vdW-DF-cx predicts that Mg<sub>3</sub>Zn<sub>2</sub>Sn (No. 123) has a density of states within about 0.2 eV of the Fermi level of 0.364 states/eV per atom. r2SCAN predicts that beta-tungsten monoboride (No. 63) (under uniaxial strain of -0.5% in the [001] direction) has a longest distance from W to its first shell of neighbours of 2.494 Å and a mean transverse strain of 0.153 %. PBEsol gives CsAuO<sub>2</sub> (No. 12) (remark: without LO-TO splitting) a top optical phonon of 567 cm-1. SOGGA11 gives TiCu2Ga (F-43m) a calculated band gap of 0.00 eV.